DFT results

SnSSe [R3m] (on the lattice of WSSe) was studied in rev-vdW-DF2, where its density of states within about 0.2 eV of the Fermi level equals 0.589 states/eV per atom and its mean Fermi velocity equals 7.024 10⁵ m/s.